Computed values

MnFe2Ni9 (Cmmm, #65), under 6 GPa by r²SCAN => magnetization M 1.3 μB per atom
rutile VO2, biaxially strained by +1.6% in the (100) plane by GGA-PBEsol => magnetization M 0.3 μB per atom
AgCoZr2F11 (P-1, #2) by r²SCAN => magnetization M 0.2 μB per atom
Sr2HfRuO6 (I4/m, #87), biaxially strained by +1% in the (100) plane by GGA-PBEsol => magnetization M 0.2 μB per atom
Sr2RuO2S2 (I4/mmm), +0.75% biaxial strain in the (110) plane by GGA-PBEsol => magnetization M 0.3 μB per atom
Na2NiCl4 (I4_1/amd, #141) by GGA-PBEsol => magnetization M 0.3 μB per atom
Cr3MnSi4 (R3, #146) by LAK => magnetization M 0.8 μB per atom
CePtSi2 (Cmcm), +1% biaxial strain in the (100) plane, other dimensions held by GGA-PBE => magnetization M 0.1 μB per atom